Calculated properties

At the r2SCAN with a full core hole level, an O atom (neighbours Ga at 1.89 Å (which has 4 O), Zn at 2.07 Å (5 O), Zn at 2.09 Å (4 O), In at 2.20 Å (6 O)) in amorphous In-Ga-Zn oxide (In:Ga:Zn = 2:1:3) (defect-free, quenched sample 5, 1 eV broadening, energy scale calibrated to ZnO's measured peak) (remark: such values missed their lab check; a learned potential made the glass) shows a leading-edge position of the O K-edge XAS at σ_abs = 0.25 Mb of 532.41 eV, an E_centroid (O K-edge XAS, 528–548 eV) of 538.63 eV, a location of the 1st of 2 maxima in the O K-edge absorption cross-section of 534.2 eV and a photon energy of O K-edge absorption peak 2 of 2 of 537.6 eV.

At the DFT-HSE06 level, a Tc atom occupying an Al lattice site in corundum (Al2O3) (charge +2, spin 1, about C1 symmetry, nucleus: O with 1 Tc at 1.87 Å and 3 Al at 1.91 to 2.11 Å, 1.87 Å from the atom with the most spin) (remark: the sign means little, as η is near 1) shows a ¹⁷O quadrupole coupling constant of 3.18 MHz and an EFG asymmetry (Vxx − Vyy)/Vzz of 0.96.

At the RPBE//rev-vdW-DF2 level, the reaction SiH3CH3* → SiH2CH3* + H* on Si-terminated tetragonal MoSi2(112) precovered with 3.6 (Cp) per nm² (periodic surface cell of 1.65 square nanometres) (remark: not checked against measurements; the layer rearranges into a higher form than its reference, and a lower one may exist; the search may have missed a lower arrangement of the layer) shows a surface reaction energy ΔE, each adsorbate in its own cell of 0.63 eV.

According to DFT-r2SCAN, a Zn atom (bonded to 4 O; 2.39 Å from the defect) at interstitial H (charge -1; as H on metal; nearest metals Zn at 1.6 Å, In at 2.0 Å, Zn at 2.4 Å, Zn at 2.7 Å and Zn at 3.1 Å) in amorphous In-Zn oxide (In:Zn = 1:1) (remark: not checked against measurements; a learned potential made the glass; usually not the lowest form at this charge; includes a lasting rearrangement of the glass; without the cell's charged background, about 0.2 eV higher per unit of positive charge; with the core hole its sign may differ) has an initial-state Zn 1s core-level binding energy shift relative to the Zn average in the defect-free film of 0.01 eV and a Zn 1s binding energy shift without final-state effects, relative to the same atom in the absence of the defect of 0.00 eV.